{"compound": "corundum-type Ti2O3", "system": "substitutional Ir impurity at the Ti site, 1 in 16", "method": "HSE06", "remark": "doubtful: a missing or small moment may come from starting with too little spin, or none", "density of states within about 0.4 eV of the Fermi level [states/eV per atom]": 0.246}
{"compound": "Mg3ZnIn", "space_group": "C2/m", "system": "neutral vacancy on the Mg sublattice (next to 3 In, 7 Mg and 3 Zn), 30-atom cell", "method": "HSE06", "density of states within about 0.4 eV of the Fermi level [states/eV per atom]": 0.334}
{"compound": "A15 Ta3Au", "space_group": "Pm-3n", "method": "TM", "density of states within about 0.4 eV of the Fermi level [states/eV per atom]": 1.124}
{"compound": "ZrS", "space_group": "P4/nmm", "system": "O substituting for S, 1 in 16", "method": "r2SCAN+D3(BJ)", "density of states within about 0.4 eV of the Fermi level [states/eV per atom]": 0.562}
{"compound": "Mn5Si3-type Y5Si3", "system": "substitutional Na impurity at the Si site, 16.7% Na", "method": "AM05", "density of states within about 0.4 eV of the Fermi level [states/eV per atom]": 0.856}
{"compound": "Ti2Sn", "space_group": "P6_3/mmc", "system": "substitutional Ta impurity at the Ti site (11-fold site), 1 in 24", "method": "r2SCAN", "density of states within about 0.4 eV of the Fermi level [states/eV per atom]": 0.841}
{"compound": "Sc3Ru2Pt", "space_group": "P-3m1", "system": "neutral Pt vacancy, 36-atom cell", "method": "PBEsol", "density of states within about 0.4 eV of the Fermi level [states/eV per atom]": 0.506}
{"compound": "Mg14CuBi", "space_group": "P-6m2", "system": "substitutional Al impurity at the Mg site (next to 12 Mg), 7.14% Al", "method": "HSE06", "density of states within about 0.4 eV of the Fermi level [states/eV per atom]": 0.344}